Simulation summary

formula & case & functional & remark & core-level Ru 3d5/2 binding energy (from the Fermi level, calibrated to one measured line) [eV] & core-level Ru 3d5/2 binding-energy shift (relative to the substrate's own line) [eV] \\
\hline
bare Ru(0001) & surface Ru atom (bonded to 9 Ru, and to S of the adsorbate; level with the adsorbate-free surface's top heavy atom; one of 2 alike) beside intact adsorbed BuSH, coverage 0.99 per nm² & RPBE ΔSCF on r2SCAN+rVV10 geometries & its lab check passed, but had no case like this; at best metastable, as a reacted form is lower & 279.76 & -0.24 \\